First-principles data

[HSE06] Cs3Ag2CdF9 in P-3m1: computed Eg = 0.4 eV
[r2SCAN] Zr2ZnGa3 in R-3m, no. 166: nearest-neighbour Zn–Ga distance = 2.60 angstrom, nearest-neighbour Zr–Ga distance = 3.04 angstrom
[r2SCAN] TaCrGe in Pnma, no. 62: n(Ge 4p) per atom summed over filled states = 3.1, centre of gravity of the occupied Ge 4p states with respect to the Fermi energy = -4.12 eV
[r2SCAN] Ni2IrSn4 in C2/m, no. 12: n(Sn 5p) per atom summed over filled states = 2.6, centre of gravity of the occupied Sn 5p states with respect to the Fermi energy = -3.64 eV
[r²SCAN+SOC] Ca3In2Cl8 in C2/m, no. 12: VB spin splitting = 0.00 meV, α (VB spin splitting) = 0.00 eV Å, CB spin splitting = 0.00 meV, coefficient α of the linear-in-k spin splitting in the conduction band = 0.00 eV Å
[HSE06] SrCa2AsCl3 in P4/mmm: computed Eg^dir = 2.35 eV, computed fundamental gap including spin–orbit effects = 2.33 eV
[r2SCAN] ScCrNi4 in F-43m, no. 216: wavelength of the reflectance dip = 400 nm, reflectance at the local minimum of the reflection spectrum = 44 %
[r2SCAN] VSn2 in Fddd: Re εr at 633 nm wavelength = 8.3, imaginary relative permittivity (2nk) at 633 nm = 26
[r2SCAN] Mg2Rh5SnB2 in P4/mbm, no. 127: absorption cross section per particle volume (C_abs/V) for a small sphere immersed in water, 400 to 700 nm = 16 μm²/μm³, absorption cross section per particle volume (C_abs/V) for a small sphere immersed in water, 700 to 1350 nm = 6.1 μm²/μm³
[r²SCAN shifted to the HSE06 gap] Dy2Te4O11 in C2/c: static refractive index n(0) = 2.08, electronic dielectric constant = 4.34, RI at 589 nm = 2.14, optical anisotropy Δn in the long-wavelength limit = 0.234, birefringence Δn at 589 nm = 0.261, constringence = 27
[r2SCAN] Sr2Ca2Pd3 in C2/m, no. 12: V/N = 27 Å^3/atom
[r2SCAN] VPd6Sb in P4/mmm, no. 123: product of resistivity and electron mean free path along the least favourable axis = 18.5 ×10⁻¹⁶ Ω m²
[r²SCAN+rVV10] C9H17NO3 in P-1, no. 2: effective mass of electrons = 4.80 m₀
[HSE06] C12H10Br2Te in I41: computed Eg^dir = 3.74 eV, computed fundamental gap including spin–orbit effects = 3.53 eV, computed lowest direct energy gap with spin–orbit effects = 3.60 eV
[r2SCAN] CaGe3 in R-3m, no. 166: interband imaginary permittivity ε″ at 3 eV = 12, interband imaginary permittivity ε″ at 5 eV = 6.1
[r2SCAN] Y6RuRh5 in Cmmm, no. 65: elastic constant C44 = 39.2 GPa, elastic constant C55 = 39.2 GPa, elastic constant C66 = 51.5 GPa
[HSE06] MnSeF in P3m1, no. 156: computed spin-resolved band gap (one channel) = 3.20 eV
[r2SCAN] ZrNiAs in P6_3/mmc, no. 194: product of resistivity and electron mean free path along the least favourable axis = 14.7 ×10⁻¹⁶ Ω m²
[r2SCAN] Sc2Ti3TaN6 in C2/m (remark: metallic, and in good metals electrons carry most of the heat): B/G = 1.43, longitudinal sound velocity vL = 8.86 km s⁻¹, vt = 5.33 km s⁻¹, Debye sound velocity vD = 5.89 km s⁻¹, T_Debye = 810 K, minimum lattice thermal conductivity = 2.3 W m-1 K-1
[r²SCAN+rVV10] C10H10N2O2S in Cc, no. 9: electron DOS effective mass = 5.8 m₀, 300 K effective density of conduction-band states NC = 3.5e+20 per cm³, energy of the next conduction band above the lowest one = 0.12 eV, effective mass of a hole (m*h) = 3.8 m₀, density of states effective mass of holes = 3.2 m₀, valence band effective density of states Nv at 300 K = 1.4e+20 per cm³
[r²SCAN+U] CuCo2O4 (copper cobaltite) in I4_1/amd, no. 141: nearest-neighbour Co–O distance = 1.91 angstrom, nearest-neighbour Cu–O distance = 1.94 angstrom
[r2SCAN] Ni4AlSi2 in P2_1/m, no. 11: L* = 74, colour parameter a* = 1, colour coordinate b* = 7, chroma C* = 7
[r²SCAN+U] MgNb4VO12 in P1, no. 1: bulk elastic modulus = 109 GPa
[r²SCAN+U] Mn5Ti(PO4)6 in P1, no. 1: heat of formation = -2.4 eV per atom